{"formula": "pristine β-Si3N4(0001)", "case": "surface N atom (bonded to 3 Si, and to Si of the adsorbate; 0.1 Å below the adsorbate-free surface's top heavy atom) beside intact adsorbed SiH(NMe2)3, at a coverage of 0.67/nm²", "xc": "r2SCAN ΔSCF on r2SCAN+rVV10 geometries", "remark": "its lab check passed, but had no case like this; the surface is metastable, as it has a lower form; at best metastable, as a reacted form is lower", "N 1s BE (vs. E_vac of the adsorbate-free surface, one-point calibration to experiment) [eV]": 403.43, "N 1s chemical shift referenced to the substrate's own N 1s line [eV]": 0.80, "initial-state term of ΔEB(N 1s) relative to the substrate line [eV]": 0.91, "final-state component of the N 1s CLS (referenced to the substrate line) [eV]": -0.11}